DFT results

r²SCAN gives CaYPd₄Zn₂ in P6̄m2, No. 187 a basal-plane resistivity due to electron-phonon scattering at 300 K of 10.02 μΩ cm, a c-axis resistivity due to electron-phonon scattering at 300 K of 20.97 μΩ cm, a λep of 0.242 and an average distance an electron travels between collisions at 300 K of 11.98 nm.
PBEsol predicts that TaNb₂Mo₅ in I4/mmm, No. 139 (using the TaW₂Mo₅ cell parameters) has a basal-plane resistivity due to electron-phonon scattering at 300 K of 4.048 μΩ cm, a c-axis resistivity due to electron-phonon scattering at 300 K of 4.074 μΩ cm, a λep of 0.254 and an average distance an electron travels between collisions at 300 K of 18.53 nm.
r²SCAN predicts that Y₃Ir₂CuAl₃ in P6̄2m, No. 189 (using the Y₃Ni₂CuAl₃ cell parameters) has a basal-plane resistivity due to electron-phonon scattering at 300 K of 51.55 μΩ cm, a c-axis resistivity due to electron-phonon scattering at 300 K of 14.64 μΩ cm, a λep of 0.461 and an average distance an electron travels between collisions at 300 K of 5.740 nm.
r²SCAN gives SrPtAs in P6₃/mmc, No. 194 (remark: doubtful) a basal-plane resistivity due to electron-phonon scattering at 300 K of 36.16 μΩ cm, a c-axis resistivity due to electron-phonon scattering at 300 K of 538.5 μΩ cm, a λep of 0.882 and an average distance an electron travels between collisions at 300 K of 2.953 nm.
r²SCAN predicts that Ta₂WReP₄ in P6̄m2, No. 187 has a basal-plane resistivity due to electron-phonon scattering at 300 K of 25.87 μΩ cm, a c-axis resistivity due to electron-phonon scattering at 300 K of 34.42 μΩ cm, a λep of 0.371 and an average distance an electron travels between collisions at 300 K of 6.070 nm.
r²SCAN predicts that LaPtP in P63/mmc (on the lattice of LaPtAs) (remark: doubtful) has a basal-plane resistivity due to electron-phonon scattering at 300 K of 50.58 μΩ cm, a c-axis resistivity due to electron-phonon scattering at 300 K of 175.7 μΩ cm, a λep of 0.182 and an average distance an electron travels between collisions at 300 K of 9.156 nm.
PBEsol gives Hf₂VPt in P4/mmm, No. 123 a basal-plane resistivity due to electron-phonon scattering at 300 K of 24.14 μΩ cm, a c-axis resistivity due to electron-phonon scattering at 300 K of 34.25 μΩ cm, a λep of 0.593 and an average distance an electron travels between collisions at 300 K of 3.487 nm.
PBEsol predicts that Ta4N3 in I4/mmm has a basal-plane resistivity due to electron-phonon scattering at 300 K of 23.00 μΩ cm, a c-axis resistivity due to electron-phonon scattering at 300 K of 29.64 μΩ cm, a λep of 0.692 and an average distance an electron travels between collisions at 300 K of 4.717 nm.
PBEsol predicts that LaGa₆Pd in P4/mmm, No. 123 has a basal-plane resistivity due to electron-phonon scattering at 300 K of 18.03 μΩ cm, a c-axis resistivity due to electron-phonon scattering at 300 K of 40.33 μΩ cm, a λep of 0.435 and an average distance an electron travels between collisions at 300 K of 8.436 nm.
r²SCAN predicts that AlCu₃ in P4/mmm, No. 123 has a basal-plane resistivity due to electron-phonon scattering at 300 K of 4.126 μΩ cm, a c-axis resistivity due to electron-phonon scattering at 300 K of 3.952 μΩ cm, a λep of 0.287 and an average distance an electron travels between collisions at 300 K of 18.58 nm.
PBEsol gives ScTi₂Ga₄ in I4/mmm, No. 139 a basal-plane resistivity due to electron-phonon scattering at 300 K of 41.98 μΩ cm, a c-axis resistivity due to electron-phonon scattering at 300 K of 21.31 μΩ cm, a λep of 0.350 and an average distance an electron travels between collisions at 300 K of 4.886 nm.
r²SCAN predicts that BaSrPd2P2 in P-3m1 has a basal-plane resistivity due to electron-phonon scattering at 300 K of 19.14 μΩ cm, a c-axis resistivity due to electron-phonon scattering at 300 K of 948.2 μΩ cm, a λep of 0.574 and an average distance an electron travels between collisions at 300 K of 7.779 nm.
PBEsol gives Sc₃GaC in P6₃/mmc, No. 194 (using the Sc₃GaO cell parameters) (remark: doubtful) a basal-plane resistivity due to electron-phonon scattering at 300 K of 55.76 μΩ cm, a c-axis resistivity due to electron-phonon scattering at 300 K of 45.93 μΩ cm, a λep of 0.105 and an average distance an electron travels between collisions at 300 K of 9.678 nm.
r²SCAN gives AlB2-type vanadium diboride in P6/mmm, No. 191 a basal-plane resistivity due to electron-phonon scattering at 300 K of 9.180 μΩ cm, a c-axis resistivity due to electron-phonon scattering at 300 K of 6.422 μΩ cm, a λep of 0.314 and an average distance an electron travels between collisions at 300 K of 9.533 nm. Measurements on it find a resistivity of 23 μΩ cm (AlB2 type).
PBEsol gives SrAu2Si2 in I4/mmm a basal-plane resistivity due to electron-phonon scattering at 300 K of 17.68 μΩ cm, a c-axis resistivity due to electron-phonon scattering at 300 K of 11.29 μΩ cm, a λep of 0.410 and an average distance an electron travels between collisions at 300 K of 9.937 nm.
PBEsol gives LaSi2Al2 in I4/mmm (on the lattice of LaGa2Al2) a basal-plane resistivity due to electron-phonon scattering at 300 K of 39.61 μΩ cm, a c-axis resistivity due to electron-phonon scattering at 300 K of 20.90 μΩ cm, a λep of 0.844 and an average distance an electron travels between collisions at 300 K of 4.199 nm.
PBEsol gives VTa₂W₃ in P4/mmm, No. 123 (using the TiTa₂W₃ cell parameters) a basal-plane resistivity due to electron-phonon scattering at 300 K of 7.753 μΩ cm, a c-axis resistivity due to electron-phonon scattering at 300 K of 9.869 μΩ cm, a λep of 0.477 and an average distance an electron travels between collisions at 300 K of 9.224 nm.
r²SCAN gives Nb2RuMo2 in I4/mmm a basal-plane resistivity due to electron-phonon scattering at 300 K of 25.54 μΩ cm, a c-axis resistivity due to electron-phonon scattering at 300 K of 39.04 μΩ cm, a λep of 0.655 and an average distance an electron travels between collisions at 300 K of 4.459 nm.
PBEsol predicts that Ru3Rh in P63/mmc has a basal-plane resistivity due to electron-phonon scattering at 300 K of 9.104 μΩ cm, a c-axis resistivity due to electron-phonon scattering at 300 K of 7.273 μΩ cm, a λep of 0.432 and an average distance an electron travels between collisions at 300 K of 7.177 nm.
r²SCAN predicts that NbVSi in P4/nmm, No. 129 has a basal-plane resistivity due to electron-phonon scattering at 300 K of 21.75 μΩ cm, a c-axis resistivity due to electron-phonon scattering at 300 K of 21.70 μΩ cm, a λep of 0.347 and an average distance an electron travels between collisions at 300 K of 6.372 nm.
r²SCAN gives SrAu₂Cd in R3̄m, No. 166 a basal-plane resistivity due to electron-phonon scattering at 300 K of 9.481 μΩ cm, a c-axis resistivity due to electron-phonon scattering at 300 K of 32.76 μΩ cm, a λep of 0.380 and an average distance an electron travels between collisions at 300 K of 11.65 nm.
r²SCAN gives MoPtNi₂ in I4̄m2, No. 119 a basal-plane resistivity due to electron-phonon scattering at 300 K of 18.00 μΩ cm, a c-axis resistivity due to electron-phonon scattering at 300 K of 55.46 μΩ cm, a λep of 0.355 and an average distance an electron travels between collisions at 300 K of 4.606 nm.
r²SCAN predicts that MgPtCu₂ in P4/mmm, No. 123 has a basal-plane resistivity due to electron-phonon scattering at 300 K of 3.567 μΩ cm, a c-axis resistivity due to electron-phonon scattering at 300 K of 6.211 μΩ cm, a λep of 0.127 and an average distance an electron travels between collisions at 300 K of 34.17 nm.
r²SCAN gives Ti₂TaSb in P4/mmm, No. 123 a basal-plane resistivity due to electron-phonon scattering at 300 K of 27.72 μΩ cm, a c-axis resistivity due to electron-phonon scattering at 300 K of 20.23 μΩ cm, a λep of 0.297 and an average distance an electron travels between collisions at 300 K of 5.805 nm.